Computed values

r2SCAN+rVV10 predicts that C10H18Cl4N4O2W in C2/c has an average QTAIM atomic volume of N of 11.6 Å³, an average QTAIM atomic volume of H of 6.3 Å³, an average QTAIM atomic volume of W of 12.3 Å³, an average QTAIM atomic volume of C of 9.9 Å³, an average QTAIM atomic volume of O of 13.5 Å³ and an average QTAIM atomic volume of Cl of 31.5 Å³.
r2SCAN+rVV10 gives hexagonal AlK$_{6}$Te$_{4}$Cl in P6$_{3}$mc an average QTAIM atomic volume of K of 23.4 Å³, an average QTAIM atomic volume of Al of 8.1 Å³, an average QTAIM atomic volume of Te of 59.9 Å³ and an average QTAIM atomic volume of Cl of 36.0 Å³.
r2SCAN+rVV10 predicts that monoclinic Y$_{6}$Ge$_{2}$AsSe$_{3}$ in C2/m has an average QTAIM atomic volume of Y of 15.9 Å³, an average QTAIM atomic volume of Ge of 33.9 Å³, an average QTAIM atomic volume of As of 33.1 Å³ and an average QTAIM atomic volume of Se of 32.8 Å³.
r2SCAN+U gives RbNiScF6 in Imma an average QTAIM atomic volume of Rb of 30.5 Å³, an average QTAIM atomic volume of Ni of 8.7 Å³, an average QTAIM atomic volume of Sc of 8.0 Å³ and an average QTAIM atomic volume of F of 15.7 Å³.
r2SCAN meta-GGA predicts that hexagonal Ru$_{3}$Sc$_{3}$Ge$_{2}$Si in P-62m has an average QTAIM atomic volume of Sc of 10.1 Å³, an average QTAIM atomic volume of Ru of 19.9 Å³, an average QTAIM atomic volume of Ge of 20.2 Å³ and an average QTAIM atomic volume of Si of 11.3 Å³.
r2SCAN meta-GGA gives CaY3Ga2 in Pmc21 an average QTAIM atomic volume of Ca of 15.8 Å³, an average QTAIM atomic volume of Y of 20.1 Å³ and an average QTAIM atomic volume of Ga of 40.1 Å³.
r2SCAN meta-GGA predicts that tetragonal Zn$_{9}$Ni$_{2}$Y in I4$_{1}$/amd has an average QTAIM atomic volume of Y of 16.4 Å³, an average QTAIM atomic volume of Ni of 13.8 Å³ and an average QTAIM atomic volume of Zn of 14.4 Å³.
r2SCAN meta-GGA predicts that hexagonal SnZn$_{2}$Sr$_{2}$Si in P-6m2 has an average QTAIM atomic volume of Sr of 20.5 Å³, an average QTAIM atomic volume of Zn of 22.2 Å³, an average QTAIM atomic volume of Sn of 37.6 Å³ and an average QTAIM atomic volume of Si of 33.7 Å³.
r2SCAN meta-GGA gives monoclinic Y$_{4}$CTe in C2/c an average QTAIM atomic volume of Y of 23.9 Å³, an average QTAIM atomic volume of C of 21.6 Å³ and an average QTAIM atomic volume of Te of 42.7 Å³.
r2SCAN+rVV10 predicts that triclinic C$_{11}$H$_{16}$Cl$_{2}$N$_{2}$OPdS in P-1 has an average QTAIM atomic volume of N of 11.2 Å³, an average QTAIM atomic volume of H of 5.9 Å³, an average QTAIM atomic volume of Pd of 19.6 Å³, an average QTAIM atomic volume of C of 8.8 Å³, an average QTAIM atomic volume of O of 13.6 Å³ and an average QTAIM atomic volume of S of 20.9 Å³.
r2SCAN meta-GGA gives orthorhombic Ag$_{3}$YCa in Cmcm an average QTAIM atomic volume of Ca of 16.0 Å³, an average QTAIM atomic volume of Y of 17.5 Å³ and an average QTAIM atomic volume of Ag of 28.7 Å³.
r2SCAN meta-GGA predicts that orthorhombic AuY$_{2}$Si$_{3}$ in Fmmm has an average QTAIM atomic volume of Y of 15.7 Å³, an average QTAIM atomic volume of Au of 27.5 Å³ and an average QTAIM atomic volume of Si of 20.0 Å³.
r2SCAN meta-GGA predicts that CaPd2SiAs in I4mm has an average QTAIM atomic volume of Ca of 13.4 Å³, an average QTAIM atomic volume of Pd of 19.6 Å³, an average QTAIM atomic volume of Si of 14.3 Å³ and an average QTAIM atomic volume of As of 22.9 Å³.
r2SCAN meta-GGA gives La3CoIn in P63/mmc an average QTAIM atomic volume of La of 26.6 Å³, an average QTAIM atomic volume of Co of 19.5 Å³ and an average QTAIM atomic volume of In of 43.1 Å³.
r2SCAN meta-GGA predicts that TiAgAl2 in P4/mmm has an average QTAIM atomic volume of Ti of 11.8 Å³, an average QTAIM atomic volume of Ag of 22.4 Å³ and an average QTAIM atomic volume of Al of 14.8 Å³.
r2SCAN meta-GGA predicts that tetragonal FeY$_{2}$LaSr in P4/mmm has an average QTAIM atomic volume of Sr of 27.1 Å³, an average QTAIM atomic volume of La of 34.9 Å³, an average QTAIM atomic volume of Y of 33.4 Å³ and an average QTAIM atomic volume of Fe of 41.9 Å³.
r2SCAN meta-GGA predicts that cubic InCuRhNb in F-43m has an average QTAIM atomic volume of Nb of 14.4 Å³, an average QTAIM atomic volume of Rh of 19.1 Å³, an average QTAIM atomic volume of Cu of 13.4 Å³ and an average QTAIM atomic volume of In of 16.2 Å³.
r2SCAN+rVV10 predicts that monoclinic PuLa$_{2}$Rb$_{3}$Se$_{6}$ in C2/m has an average QTAIM atomic volume of Rb of 29.0 Å³, an average QTAIM atomic volume of La of 22.4 Å³, an average QTAIM atomic volume of Pu of 22.2 Å³ and an average QTAIM atomic volume of Se of 40.4 Å³.
r2SCAN meta-GGA gives hexagonal CuDySi in P6$_{3}$/mmc an average QTAIM atomic volume of Dy of 16.4 Å³, an average QTAIM atomic volume of Cu of 16.6 Å³ and an average QTAIM atomic volume of Si of 22.2 Å³.
r2SCAN meta-GGA predicts that hexagonal Au$_{4}$PdLa in P-6m2 has an average QTAIM atomic volume of La of 22.2 Å³, an average QTAIM atomic volume of Pd of 18.0 Å³ and an average QTAIM atomic volume of Au of 20.7 Å³.
r2SCAN meta-GGA gives Mg12IrIn6 in R-3 an average QTAIM atomic volume of Mg of 9.8 Å³, an average QTAIM atomic volume of Ir of 41.1 Å³ and an average QTAIM atomic volume of In of 42.7 Å³.
r2SCAN+rVV10 gives C9H10N4O2S in P-1 an average QTAIM atomic volume of C of 7.9 Å³, an average QTAIM atomic volume of H of 5.2 Å³, an average QTAIM atomic volume of O of 16.3 Å³, an average QTAIM atomic volume of N of 15.9 Å³ and an average QTAIM atomic volume of S of 24.4 Å³.
r2SCAN meta-GGA gives monoclinic MnCuSrS$_{3}$ in P2$_{1}$/m an average QTAIM atomic volume of Sr of 18.5 Å³, an average QTAIM atomic volume of Cu of 11.9 Å³, an average QTAIM atomic volume of Mn of 10.5 Å³ and an average QTAIM atomic volume of S of 25.9 Å³.
r2SCAN+rVV10 predicts that orthorhombic HfTe$_{6}$Cl$_{6}$ in Pbcm has an average QTAIM atomic volume of Hf of 11.5 Å³, an average QTAIM atomic volume of Te of 33.5 Å³ and an average QTAIM atomic volume of Cl of 30.1 Å³.
r2SCAN+rVV10 gives monoclinic C$_{3}$H$_{7}$ClFN in P2$_{1}$/c an average QTAIM atomic volume of C of 7.8 Å³, an average QTAIM atomic volume of H of 4.7 Å³, an average QTAIM atomic volume of N of 11.0 Å³, an average QTAIM atomic volume of Cl of 32.6 Å³ and an average QTAIM atomic volume of F of 14.8 Å³.
r2SCAN meta-GGA predicts that monoclinic Al$_{12}$InMg$_{16}$ in Cm has an average QTAIM atomic volume of Mg of 8.2 Å³, an average QTAIM atomic volume of In of 35.0 Å³ and an average QTAIM atomic volume of Al of 33.9 Å³.
r2SCAN+rVV10 gives Ga2AlTe3 in C2/m an average QTAIM atomic volume of Ga of 21.3 Å³, an average QTAIM atomic volume of Al of 9.2 Å³ and an average QTAIM atomic volume of Te of 44.4 Å³.
r2SCAN meta-GGA predicts that tetragonal CoMnNbTi in P4mm has an average QTAIM atomic volume of Ti of 9.9 Å³, an average QTAIM atomic volume of Nb of 14.3 Å³, an average QTAIM atomic volume of Mn of 15.1 Å³ and an average QTAIM atomic volume of Co of 15.7 Å³.
r2SCAN meta-GGA predicts that tetragonal In$_{2}$Pd$_{2}$Rh$_{4}$C in P4/mmm has an average QTAIM atomic volume of Rh of 15.5 Å³, an average QTAIM atomic volume of Pd of 16.6 Å³, an average QTAIM atomic volume of In of 14.7 Å³ and an average QTAIM atomic volume of C of 6.9 Å³.
r2SCAN+rVV10 predicts that triclinic C$_{9}$H$_{6}$Br$_{3}$F$_{6}$N$_{3}$O$_{4}$S$_{2}$ in P-1 has an average QTAIM atomic volume of C of 8.6 Å³, an average QTAIM atomic volume of H of 5.8 Å³, an average QTAIM atomic volume of O of 17.6 Å³, an average QTAIM atomic volume of N of 12.3 Å³, an average QTAIM atomic volume of S of 5.3 Å³ and an average QTAIM atomic volume of Br of 34.8 Å³.
r2SCAN meta-GGA gives Ag2Au5Zn5 in C2/m an average QTAIM atomic volume of Ag of 16.0 Å³, an average QTAIM atomic volume of Au of 20.0 Å³ and an average QTAIM atomic volume of Zn of 12.3 Å³.
r2SCAN+rVV10 predicts that C12H4Cl4O2 in P-1 has an average QTAIM atomic volume of C of 9.3 Å³, an average QTAIM atomic volume of H of 5.3 Å³, an average QTAIM atomic volume of O of 17.2 Å³ and an average QTAIM atomic volume of Cl of 29.3 Å³.